Simulation summary

Calculations on Ba₃LaSi₈ [Cmmm, No. 65] with PBEsol+SOC yield a density of states within about 0.4 eV of the Fermi level of 0.531 states/eV per atom.
With r2SCAN meta-GGA, we obtain for Ti₃C₂Si MAX phase (+0.8% biaxial strain in the (0001) plane) a density of states within about 0.4 eV of the Fermi level of 0.295 states/eV per atom.
With r2SCAN meta-GGA, we obtain for TiTaNbRu₃ [Pmm2, No. 25] (-2.25% biaxial strain in the (001) plane) a density of states within about 0.4 eV of the Fermi level of 0.661 states/eV per atom and a mean in-plane stress, positive in tension of -8.897 GPa.
With optB88-vdW, we obtain for Nb₄AlTe₈ [F-43m, No. 216] (-1.5% biaxial strain in the (111) plane) a density of states within about 0.4 eV of the Fermi level of 0.523 states/eV per atom, an energy relative to the unstrained cell of -2.385 meV/atom and a mean in-plane stress, positive in tension of -0.895 GPa.
With DFT (PBE), we obtain for Ga₅AlN₅P [P3m1, No. 156] a density of states within about 0.4 eV of the Fermi level of 0.054 states/eV per atom.
With PBE+D3(BJ), we obtain for Cu₂SbCl [P3m1, No. 156] a density of states within about 0.4 eV of the Fermi level of 0.383 states/eV per atom.
With DFT (PBEsol), we obtain for Co₃In₂Te₂ [R-3m, No. 166] (no spin) a density of states within about 0.4 eV of the Fermi level of 1.026 states/eV per atom and an energy relative to the ferromagnetic start of 11.49 meV per Co atom.
Calculations on W₃TaS₄Se₄ [P3m1, No. 156] with LAK yield a density of states within about 0.4 eV of the Fermi level of 0.180 states/eV per atom.
Calculations on C36 NbCo2 [P63/mmc] (at 20 GPa) with DFT (PBEsol) yield a density of states within about 0.4 eV of the Fermi level of 1.372 states/eV per atom.
Calculations on TaNb₃Se₈ [P2/m, No. 10] with DFT (PBE) yield a density of states within about 0.4 eV of the Fermi level of 0.644 states/eV per atom.
With PBEsol+D3(BJ), we obtain for alpha-SnO [P4/nmm] a density of states within about 0.4 eV of the Fermi level of 0.051 states/eV per atom.
With DFT-LDA, we obtain for Cr₃MoO₁₂ [Cmmm, No. 65] (on the lattice of W3MoO12) (remark: doubtful) a density of states within about 0.4 eV of the Fermi level of 0.459 states/eV per atom.
Calculations on Li₇Sn₂ [Cmmm, No. 65] (+1% uniaxial strain along [010]) with r2SCAN+rVV10 yield a density of states within about 0.4 eV of the Fermi level of 0.145 states/eV per atom, an energy relative to the unstrained cell of 0.295 meV/atom and a uniaxial stress, positive in tension of 0.591 GPa.
Calculations on HfOs₂ Laves phase with revTPSS yield a density of states within about 0.4 eV of the Fermi level of 0.870 states/eV per atom.
Calculations on Nb4AsP3 [C2] with DFT-LDA yield a density of states within about 0.4 eV of the Fermi level of 0.272 states/eV per atom.
Calculations on TiNb₂TaO₈ [Pm, No. 6] (+1.6% biaxial strain in the (010) plane) with DFT (PBEsol) yield a density of states within about 0.4 eV of the Fermi level of 0.468 states/eV per atom, an energy relative to the unstrained cell of 6.180 meV/atom and a mean in-plane stress, positive in tension of 5.733 GPa.